At the r2SCAN+rVV10 level, an unsupported (0001) nanosheet of 10 cation layers taken from the wurtzite polymorph of ZnO (P6_3mc) (2×2 cell (36 Å²), adsorbed ion pairs at 2 per cell, F⁻ on the positive face, H⁺ on the negative face) (remark: not checked against measurements) shows a cation layer 7 effective coordination number (layers numbered from the +P face) of 4.0, a cation layer 8 effective coordination number (layers numbered from the +P face) of 4.0, a cation layer 9 effective coordination number (layers numbered from the +P face) of 4.0 and a cation layer 10 effective coordination number (layers numbered from the +P face) of 3.8.